Simulation summary

When Cr12GaSn2 (I4/m) is calculated with OFR2 (remark: doubtful: it includes the strain energy of another functional's geometry), the enthalpy of mixing ΔH$_{mix}$ from the I4/m end members Cr$_4$Sn and Cr$_4$Ga is 2.067 meV per atom.